Computed values

Q: What does r²SCAN+rVV10 with HSE06 band edges give for trigonal Ta2C (01-11) on trigonal Si3N4 (10-10) (remark: this method failed a lab check: a barrier's change between two metals on one substrate)?
A: The n-type SBH is 3.43 eV and the p-type SBH is 2.71 eV.

Task: estimate the r²SCAN+rVV10 with HSE06 band edges result for P63/mmc NiAs(10-11) on Immm Rb2PtS2(011) (remark: this method failed a lab check: a barrier's change between two metals on one substrate).
Answer: n-type SBH 1.30 eV and p-type SBH 1.11 eV

Q: What does r²SCAN with HSE06 band edges give for Ni4B3/SiGe (110) (remark: this method failed its lab check)?
A: The n-type SBH is 0.63 eV and the p-type SBH is 0.40 eV.

Task: estimate the r²SCAN+rVV10 with HSE06 band edges result for Pb (001) on a rhombohedral perovskite-structured LaAlO3 (10−14) substrate.
Answer: n-type SBH 1.55 eV

Q: What does r²SCAN+rVV10 with HSE06 band edges give for cubic PdCu3 (100) on tetragonal Cu2ZnGeSe4 (001) (remark: this method failed a lab check: a barrier's change between two metals on one substrate)?
A: The n-type SBH is 0.00 eV and the p-type SBH is 0.79 eV.

Task: estimate the r²SCAN+rVV10 with HSE06 band edges result for cubic ZrIr3 (110) on cubic La2O3 (110) (remark: this method failed a lab check: a barrier's change between two metals on one substrate).
Answer: n-type SBH 1.25 eV and p-type SBH 3.66 eV

Task: estimate the r²SCAN+rVV10 with HSE06 band edges result for cubic Ir2P (110) on orthorhombic Tl2BeF4 (001) (remark: this method failed a lab check: a barrier's change between two metals on one substrate).
Answer: n-type SBH 2.18 eV and p-type SBH 2.89 eV

Q: What does r²SCAN with HSE06 band edges give for Al/GaN (0001) (remark: this method failed its lab check)?
A: The n-type SBH is 0.12 eV and the p-type SBH is 3.04 eV.
Measurements on Al on GaN find a Schottky barrier for electrons of 0.8 eV (chemically cleaned, air-exposed surface, SXPS) and a Schottky barrier for holes of 2.5 eV (p-type, chemically cleaned, air-exposed, SXPS).

Q: What does r²SCAN+rVV10 with HSE06 band edges give for P21212 Pd7Se4(100) on I-42d ZnGeP2(100) (remark: this method failed a lab check: a barrier's change between two metals on one substrate)?
A: The n-type SBH is 1.16 eV and the p-type SBH is 0.71 eV.

Task: estimate the r²SCAN with HSE06 band edges result for ScGa2/InAlP2 (110) (remark: this method failed its lab check).
Answer: n-type SBH 0.92 eV and p-type SBH 1.31 eV

Task: estimate the r²SCAN with HSE06 band edges result for VSn2/AlGaN2 (10-10) (remark: this method failed its lab check).
Answer: n-type SBH 2.20 eV and p-type SBH 1.99 eV

Task: estimate the r²SCAN+rVV10 with HSE06 band edges result for Au (110)/1L PdSe2 (remark: this method failed a lab check: a barrier's change between two contacts, against spectra).
Answer: n-type SBH 0.826 eV and p-type SBH 1.419 eV

Task: estimate the DFT-r2SCAN result for Se in place of Si at the interface of PtSi(110) on Si(111) (1.3×10¹⁴ per cm²) (remark: an idealized interface; this method failed its lab check).
Answer: electron injection barrier at the contact 0.33 eV and Schottky barrier height to p-type material, φ_Bp 0.44 eV

Q: What does r²SCAN with HSE06 band edges give for HfCo2/ZnO (0001) (remark: this method failed its lab check)?
A: The n-type SBH is -1.03 eV and the p-type SBH is 3.53 eV.

Q: What does r²SCAN+rVV10 with HSE06 band edges give for Al (001) on an Al2O3 (11−20) (corundum type) substrate?
A: The n-type SBH is 2.58 eV.
Experiment gives Al on Al2O3 a Schottky barrier for electrons of 1.92 eV (film, interface of oxide with deposited Al counterelectrode, internal photoemission).

Q: What does r²SCAN with HSE06 band edges give for Sb/InP (110) (remark: this method failed a lab check: a barrier's change between two contacts on one III–V crystal; this method failed a lab check: a barrier's change between two nitrides or other such compounds on Si or Ge)?
A: The n-type SBH is 0.38 eV and the p-type SBH is 0.96 eV.

Task: estimate the r²SCAN+rVV10 with HSE06 band edges result for hexagonal PtSb (10-10) on orthorhombic GeS (100) (remark: this method failed a lab check: a barrier's change between two metals on one substrate).
Answer: n-type SBH 1.00 eV and p-type SBH 0.69 eV

Q: What does r²SCAN+rVV10 with HSE06 band edges give for tetragonal WSi2 (001) on orthorhombic Cu2MgSiS4 (110) (remark: this method failed a lab check: a barrier's change between two metals on one substrate)?
A: The n-type SBH is 1.34 eV and the p-type SBH is 1.77 eV.

Task: estimate the r²SCAN+rVV10 with HSE06 band edges result for cubic Rh (111) on cubic ZrO2 (111) (remark: this method failed a lab check: a barrier's change between two metals on one substrate).
Answer: n-type SBH 2.07 eV and p-type SBH 2.92 eV

Task: estimate the r²SCAN with HSE06 band edges result for ScGa3/β-Ga2O3 (001) (remark: this method failed its lab check).
Answer: n-type SBH 0.00 eV and p-type SBH 4.19 eV

Q: What does r²SCAN with hybrid band edges give for a film of a-Ho0.6Ge0.4O1.7 on 4H-SiC (remark: a learned potential made the glass; this method failed a lab check: barrier for electrons; 4f levels left out)?
A: The electron tunneling barrier is 0.098 eV.

Q: What does r²SCAN with HSE06 band edges give for NiSb/H-terminated diamond (001) (remark: this method failed its lab check)?
A: The n-type SBH is 4.89 eV and the p-type SBH is 0.41 eV.

Task: estimate the r²SCAN with HSE06 band edges result for AuCu3/β-Ga2O3 (001) (remark: this method failed its lab check).
Answer: n-type SBH 1.43 eV and p-type SBH 2.76 eV

Q: What does r²SCAN+rVV10 with HSE06 band edges give for W (110) on an ilmenite-structured MgTiO3 (10−14) substrate?
A: The n-type SBH is 0.99 eV.